[HSE] Ge4S2SeTe (space group Pm), Pm order with 44% unlike pairs (remark: doubtful: it includes the strain energy of another functional's geometry): energy relative to the Pm ordering with 22% unlike pairs = 62.65 meV/atom
[MACE-MPA-0 (machine-learned potential)] SnHfSi2O8 (space group P2/m), Pm order with 67% unlike pairs (remark: doubtful: a label or description may not fit the structure that was computed): energy relative to the Pm ordering with 22% unlike pairs = -10.30 meV/atom